Simulation summary

compound & space group & case & theory & remark & result \\
\hline
Fe-Ni-Sn compound FeNiSn & No. 216 & - & MS-PBEl & - & N(E) within ~0.2 eV of EF 0.686 states/eV per atom; mean Fermi velocity ⟨vF⟩ 4.007 10⁵ m/s; spin polarization ratio near the Fermi energy -44.90 %; largest atomic spin magnetic moment 3.188 Bohr magnetons \\
ZrTeS4 & No. 10 & - & r2SCAN+D3(BJ) & - & ρ_calc 4.053 g/cm³; mean nearest-neighbor separation 2.586 angstrom; a-axis lattice constant 5.828 angstrom; cell length b 3.721 angstrom; c-axis lattice parameter 6.558 angstrom; lattice parameter β (conventional cell) 90.52 deg \\
niobium platinum sulfide (NbPt3S8) & No. 164 & +3.6% (0001) biaxial strain & HSE06+D3(BJ) & - & N(E) within ~0.4 eV of EF 0.153 states/eV per atom \\
calcium gold silicide (CaAu2Si2) & No. 139 & - & PBEsol & - & heat of formation -0.54 eV/atom \\
Hf-Zn-Ni-Al compound Hf2ZnNi3Al2 & No. 156 & - & PBEsol & - & mean atomic volume 14.5 Å³ per atom \\
magnesium zinc oxide (Mg3ZnO4) & No. 47 & -1% (100) biaxial strain & PBEsol & - & largest O–ligand distance in the first coordination shell 2.133 angstrom; lattice strain Δd/d0 of the (100) planes 0.554 % \\
Hf-Ti-Nb-Pb compound HfTiNbPb & No. 99 & - & PET-MAD-S 1.6 (machine-learned potential) & - & elastic tensor component C44 51.88 GPa; Poisson's ratio (Hill) 0.344; aggregate compressional wave velocity VP 3.776 km s⁻¹; S-wave velocity of the polycrystalline material 1.841 km s⁻¹; Debye temperature ΘD from the average sound velocity 226.4 K \\
Ni-Cu-Al compound NiCu2Al4 & No. 65 & - & HSE06 & - & mean atomic volume 13.8 Å³ per atom \\
Y-Ir-Zn compound YIr2Zn3 & No. 191 & - & PBEsol & - & N(E) within ~0.2 eV of EF 0.916 states/eV per atom; polycrystalline shear modulus in the Voigt-Reuss-Hill approximation 56.15 GPa; Hill-averaged Young's modulus 150.0 GPa; elastic tensor component C11 200.5 GPa; elastic tensor component C12 111.6 GPa; elastic tensor component C13 120.2 GPa \\
PbB2ZrO6 & No. 148 & - & HSE06 & - & mean atomic volume 12.5 Å³ per atom \\
rubidium lanthanum selenide (RbLaSe2) & No. 166 & same cell size and shape as RbLaS2 & sX-LDA & - & electron effective mass 0.45 m_0 \\
Al3SiCP2N & No. 8 & - & WC & doubtful: it includes the strain energy of another functional's geometry & relative energy vs. the Pm ordering with 62% heteroatomic pairs 154.2 meV/atom \\
Ge2H6O2S & No. 63 & - & PBEsol+D3(BJ) & - & electron effective mass 0.77 m_0 \\
cupric chloride (CuCl2) & - & isolated sheet, uniaxial strain of +2.4% in the sheet plane, transverse to the shortest primitive vector, no Poisson relaxation & r2SCAN & - & VBM depth below vacuum 7.11 eV \\
Au-Ag-In compound Au7Ag2In2 & No. 12 & -0.5% [001] uniaxial strain & PBEsol & - & mean atomic volume 18.7 Å³ per atom \\
Hg3Mg5S7Se & P3m1 & - & LDA & - & electron effective mass 0.14 m_0 \\
nickel niobium germanide (NiNbGe2) & No. 129 & AFM stacking of FM (110) layers & PBEsol & - & ρ_calc 8.463 g/cm³; mean nearest-neighbor separation 2.506 angstrom \\
Mg-Ga-Al compound Mg2GaAl2 & No. 10 & - & PBEsol & - & lowest zone-center optical phonon frequency (negative if imaginary) 71.65 1/cm \\
silver tin antimonide (AgSnSb) & No. 216 & - & PBEsol & without LO-TO splitting & ω_max(Γ) 113 1/cm \\
lead aluminum niobium oxide (Pb2AlNbO6) & No. 225 & - & BEEF-vdW & - & bulk elastic modulus 167 GPa \\
Zn2N & P42/mnm & - & BLYP & - & calculated bandgap 0.00 eV \\
Mn-Pd-Pt-Ni compound MnPdPt2Ni2 & No. 10 & - & PET-OMat-S (machine-learned potential) & - & mean atomic volume 13.7 Å³ per atom \\
Ti2Se3Te & No. 187 & - & PBEsol & - & N(E) within ~0.4 eV of EF 0.654 states/eV per atom \\
Pt-Li compound Pt8Li & No. 139 & - & r2SCAN+rVV10 & - & mean atomic volume 14.7 Å³ per atom \\